[r²SCAN+rVV10] C10H10N4OS in P-1: mh* at 17° from [11̄0] = 1.6 m0, mh* along [110] = 2.9 m0
[r²SCAN+rVV10] C₁₅H₂₁N₂P in P1̄: mh* at 13° from [101̄] = 23 m0, mh* at 24° from [101] = 25 m0
[r²SCAN+rVV10] Sr3Ac2UP6 in C2/m: hole effective mass along [100] = 1.1 m0, m*h,b = 1.6 m0, effective hole mass along the ab-plane normal = 2.7 m0
[r²SCAN+rVV10] Pb₄HgBr₈ in C2/m: m*h,b = 1.6 m0, effective hole mass along the ab-plane normal = 17 m0